DFT results

Within LDA (VWN), SnAu [#139] is found to have a theoretical band gap of 0.0 eV. Measurements on SnAu (B8_1, P63/mmc) find a band gap of 0 eV (a metal, no gap). Within optPBE-vdW, Mg2Al3InO8 [Cm] is found to have a formation energy of -2.8 eV/atom. Within DFT-r2SCAN, BiZnCaSrAs [#36] is found to have a mean distance from Bi to its 2 nearest neighbours of 2.760 Å. ordered Ba₀.₅Ca₀.₅O [#123] was studied in DFT (LDA) (remark: doubtful: it includes the strain energy of another functional's geometry), where its energy of mixing from BaO and CaO in the Fm-3m structure equals 215.3 meV/atom. InSiO₃ [#162] was studied in DFT (LDA), where its static dielectric constant equals 8. ordered Hf₀.₅Zr₀.₅N [#194] was studied in DFT-PBEsol, where its phonon-limited resistivity at 300 K equals 23 μΩ cm. Ni₂TiZrGe₄ [#99] (15 GPa) was studied in DFT-r2SCAN (remark: without LO-TO splitting), where its highest zone-center phonon frequency equals 315 cm-1. Within DFT-HSE06, ScLaO₂Te [#107] is found to have a formation energy of -3.0 eV/atom. Within DFT-r2SCAN, NiAu [P4/nmm] (at 8 GPa) (remark: without LO-TO splitting) is found to have a highest zone-center phonon frequency of 261 cm-1. Within PET-MAD-S 1.6 (machine-learned potential), KBrCl₂ [#194] is found to have an elastic constant C44 of 0.34 GPa and a Poisson's ratio (Hill average) of 0.445. Within DFT-PBEsol, Mg4ZnS4Te [Imm2] is found to have a shear modulus (Hill average) of 17.17 GPa, a Young's modulus (Hill average) of 46.70 GPa, a Poisson's ratio (Hill average) of 0.360, a longitudinal speed of sound in a polycrystal of 5.170 km/s and a transverse speed of sound in a polycrystal of 2.420 km/s. Hg4BeSe4Te [Imm2] was studied in DFT-PBEsol, where its lowest optical phonon at the zone centre (negative if imaginary) equals 15.31 cm⁻¹.